1. H-passivated Si0.75Ge0.25(001)-(2×1) strained to the Si lattice constant (−1.0%), reaction Si3H8(g) + H* → SiH3* + Si2H6(g) (exchange with a surface group; the molecule's Si atom gives one of its own H atoms to the leaving group, and takes the surface's) at a surface Si atom, 2.36 nm² cell: r2SCAN+rVV10 (remark: not checked against measurements; one random arrangement of the alloy) transition-state energy relative to the adsorbed state 1.97 eV, ΔETS with reactants at infinite separation as reference 1.54 eV, ΔE‡_rev (adsorbed products) 2.02 eV, energetic span of the reaction path, desorption included (largest rise from any state to a later one) 1.97 eV
2. Ru(chd)(CO)3 adsorbed on Ru(0001) precovered with 5.0 O per nm², 1.59 nm² cell, chd: 1,3-cyclohexadiene: rev-vdW-DF2 shortest bond from adsorbate Ru to surface Ru 2.75 Å, d_min(C–Ru), adsorbate C to surface Ru 2.15 Å, d_min(O–Ru), adsorbate O to surface Ru 2.14 Å, max. Ru-C bond length (adsorbate) 2.26 Å, max. C-C bond length (adsorbate) 1.54 Å, d_C–O of the adsorbed species 1.25 Å
3. gas-phase electron-impact dissociative ionization e + GeI3 → GeI2⁺ + I + 2e: B2GP-PLYP-D3(BJ)//ωB97X-D3(BJ) (remark: not checked against measurements) thermochemical threshold Eth(0 K) 9.98 eV
4. initially bare amorphous InGaZnO4, after replacing 1.7 O per nm² by S, 1.16 nm² cell: r2SCAN+rVV10 (remark: from a provisional projection; one patch of a glass that a learned potential made) back-bond strength as mean ICOHP before modification, Ga–O bonds that stay intact at surface Ga bonding to 1 added S -5.45 eV, mean ICOHP of remaining gallium–oxygen back bonds after the modification at surface Ga attached to 1 added S -5.46 eV
5. α-cristobalite SiO2(101) with 4.9 single silanols per nm², etch step (*O)3Sn(OH) + HF(g) → (*O)3SnF + H2O(g) (HF replacing OH; Sn in place of the reacting Si atom), 1.63 nm² cell: r2SCAN+rVV10 d(Sn–F) of the new bond in the product 1.90 Å
6. layered hexagonal (held flat) Al0.75Sc0.25N with P on 8.33% of the anion sites, stress-free, one quasi-random Al36Sc12P4N44 cell: DFT-LDA (remark: not checked against measurements) unit-cell dimension a 3.425 Å, cell parameter c 4.336 Å
7. NCl2 + Br⁻ channel of DEA to gaseous NCl2Br: r2SCAN-D4//ωB97X-D3(BJ) (remark: not checked against measurements) thermochemical threshold Eth(0 K) -2.43 eV
8. SiH2I* dissociation to SiH2* + I* over Si-terminated TiSi(210) (lattice constants b < c < a): optB88-vdW//rev-vdW-DF2 (remark: the same calculation in rev-vdW-DF2 missed its lab check; the saddle has no imaginary mode on a rigid slab) ETS − EIS, with the adsorbed reactant as initial state 0.08 eV